First-principles data

Pd2 Sc2 Sn1 (R3̄m), neutral Sn vacancy defect, 35-atom host supercell by r2SCAN → mean outward shift of the defect site's first shell of neighbours -0.102 Å, largest shift of a host atom 0.294 Å
Pd4 Ru1 Sc5 (P4/mmm), neutral Sc antisite on the Ru site, 40-atom host supercell by r2SCAN → mean outward shift of the defect site's first shell of neighbours 0.133 Å, largest shift of a host atom 0.134 Å
Sc5GeSe5 (P-1), neutral Se vacancy (site 1 of 3), 33-atom cell by r2SCAN → mean outward shift of the defect site's first shell of neighbours 0.266 Å, largest shift of a host atom 0.274 Å
Ca1 Cu11 Si1 (P1̄), neutral Cu vacancy defect (next to 8 Cu and 2 Si), 26-atom host supercell by r2SCAN → mean outward shift of the defect site's first shell of neighbours -0.049 Å, largest shift of a host atom 0.088 Å
Al1 In2 P3 (C222), neutral Al antisite on the In site (site 2 of 3), 48-atom host supercell by HSE06 → mean outward shift of the defect site's first shell of neighbours -0.143 Å, largest shift of a host atom 0.144 Å
O4 Rh1 Sb1 (I4₁md), neutral Rh vacancy defect, 24-atom host supercell by r2SCAN → mean outward shift of the defect site's first shell of neighbours 0.080 Å, largest shift of a host atom 0.132 Å
C2 Hf3 N1 (P3̄m1), neutral N vacancy defect, 54-atom host supercell by r2SCAN → mean outward shift of the defect site's first shell of neighbours 0.066 Å, largest shift of a host atom 0.070 Å
Mo1 Pt4 Si6 V1 (Pm), neutral vanadium antisite on the Pt site (site 3 of 4), 24-atom host supercell by r2SCAN → mean outward shift of the defect site's first shell of neighbours 0.019 Å, largest shift of a host atom 0.142 Å